tetragonal K₂CdGeO₄ (I4̄) | r2SCAN+rVV10 | computed largest eigenvalue gap in the neighborhood of the Fermi level: 2.960 eV | computed gap between the highest occupied and lowest unoccupied levels: 2.960 eV
monoclinic BaMg₂MnSe₄ (P2₁/m), neutral vacancy on the manganese sublattice (V_Mn), 32-atom supercell | HSE06 (remark: doubtful: the moment doesn't fit the electron count, so bands are partly filled on this k-mesh) | computed largest eigenvalue gap in the neighborhood of the Fermi level: 1.922 eV | computed gap between the highest occupied and lowest unoccupied levels: 0.000 eV | net magnetic moment of the simulation cell (spin only): 4 μ_B | maximum local spin moment: 4.197 μ_B